Compound, Symmetry, Case, Functional, Remark, Result
monoclinic gallium(III) oxide, -, "C_O-V_O, on the O site with 4 Ga neighbours at a mean 2.01 Å and the O site with 3 Ga neighbours at a mean 1.87 Å, net spin 0 μB at charge +2 and 1 μB at charge +1, in a metastable form at charge +1", HISS, one charge is never the lowest (negative U); from an extrapolated curve; such values missed their lab check, "relaxation energy in charge state +1, from the equilibrium geometry of charge state +2 1.77 eV"
4H-silicon carbide, "P6₃mc, hexagonal", "pair made of a vanadium-on-silicon substitution and a carbon vacancy, on the hexagonal site of C and the hexagonal site of Si, net spin 2 μB at charge +1 and 1 μB at charge 0", DFT-HSE06, the spin is unsure; such values missed their lab check, "relaxation energy in charge state +1, from the equilibrium geometry of charge state 0 0.52 eV; Huang-Rhys parameter for charge state +1, from the relaxed geometry of charge state 0 12; effective vibrational energy ħΩ of the charge +1 state along the +1/0 configuration coordinate 39 meV; relaxation energy in charge state 0, from the equilibrium geometry of charge state +1 0.51 eV; Huang-Rhys parameter for charge state 0, from the relaxed geometry of charge state +1 11; effective vibrational energy ħΩ of the charge 0 state along the +1/0 configuration coordinate 40 meV"